Formula, Symmetry, System, Functional, Result
HfSi2C3, "P3m1, trigonal", -, MACE-MPA-0 (machine-learned potential), atomic volume 13 Å³ per atom
MgHfIrRh, F-43m, -, r2SCAN, E_f -0.9 eV atom⁻¹
MgMn2O3, "Immm, orthorhombic", lattice parameters set to MgCu2O3 values, vdW-DF-cx, electronic DOS in a window of about ±0.4 eV centered on the Fermi energy 0.347 states/eV per atom; spin polarization P close to the Fermi level -6.56 %; maximum spin magnetic moment on a single atom 4.093 Bohr magnetons
HfZrBi2S2, "Imm2, orthorhombic", -, optB86b-vdW, computed band gap E_g 0.0 eV